1. SrRhF6 [P-1]: r²SCAN mean on site force constant (Sr) 63 N/m, mean on site force constant (Rh) 771 N/m, mean on site force constant (F) 145 N/m
2. AgRuF6 [R-3]: r2SCAN and HSE06 electronic permittivity 3.38, ionic permittivity 1.82, refractive index 1.84, birefringence 0.089, reflectance below the gap 0.087, electronic polarisability 12.4 Å³ per formula unit
3. melilite-type MnBa₂Si₂O₇: r2SCAN+U rms displacement along one axis at 0 K (Ba) 0.037 Å, rms displacement along one axis at 0 K (Mn) 0.045 Å, rms displacement along one axis at 0 K (Si) 0.043 Å, rms displacement along one axis at 0 K (O) 0.061 Å
4. CrVO4-type indium orthophosphate, mobile holes (h⁺): HSE06 with spin–orbit coupling Seebeck coefficient at 300 K (doping 1e+18 per cm³) 549 μV/K, Seebeck coefficient at 300 K (doping 1e+19 per cm³) 352 μV/K, Seebeck coefficient at 300 K (doping 1e+20 per cm³) 168 μV/K, Seebeck coefficient at 300 K (doping 1e+21 per cm³) 57 μV/K
5. Ge(SO3)2 [P21/c]: r²SCAN electronic permittivity 3.05, ionic permittivity 4.06, refractive index 1.75, birefringence 0.110, reflectance below the gap 0.074, electronic polarisability 11.4 Å³ per formula unit
6. Sr₂BN₂F [Pnma, no. 62]: r²SCAN highest phonon frequency 1786 cm-1, mean phonon frequency 378 cm-1, Debye temperature of the mean phonon frequency 725 K, widest phonon gap 638 cm-1, zero point energy 70.3 meV/atom, isochoric specific heat at 298 K 0.500 J/(g K)
7. ScSbSe₃ [R3m, no. 160]: r2SCAN+rVV10 isochoric specific heat at 298 K 0.296 J/(g K)
8. wurtz-stannite CZSiS, absolute temperature 600 K: r²SCAN frequency below which heat is carried (50%) 40 cm-1, frequency below which heat is carried (90%) 64 cm-1
9. AlNaSe₂ [I4/mcm, no. 140], mobile holes (h⁺): r2SCAN with spin–orbit coupling highest power factor over relaxation time (300 K) 22 ×10¹⁰ W/(m K² s), highest power factor over relaxation time (600 K) 47 ×10¹⁰ W/(m K² s), highest power factor over relaxation time (900 K) 62 ×10¹⁰ W/(m K² s)
10. Ca₂BaSe₃ [P3̄m1, no. 164]: r2SCAN+rVV10 rms displacement along one axis at 0 K (Ba) 0.039 Å, rms displacement along one axis at 0 K (Ca) 0.053 Å, rms displacement along one axis at 0 K (Se) 0.044 Å
11. BaSb₂O₄ [C2/m, no. 12]: r2SCAN+rVV10 energy of formation -2.02 eV/atom
12. palladous sulfate (PdSO₄) [C2/c, no. 15], mobile holes (h⁺): r2SCAN with spin–orbit coupling (remark: The undoped crystal's own electrons and holes change the coefficient by 10 μV/K or more up to 10¹⁸ per cm³ at 900 K, and the second set's often at heavier doping and lower temperature too. Those values hang on the gap, and on giving electrons and holes the same relaxation time. r2SCAN usually makes a gap too narrow. HSE06 gives these bands a gap of 3.15 eV; The holes are so heavy that they may hop rather than move in bands, which the calculation assumes) Seebeck coefficient at 600 K (doping 1e+18 per cm³) 818 μV/K, Seebeck coefficient at 600 K (doping 1e+19 per cm³) 620 μV/K, Seebeck coefficient at 600 K (doping 1e+20 per cm³) 421 μV/K, Seebeck coefficient at 600 K (doping 1e+21 per cm³) 221 μV/K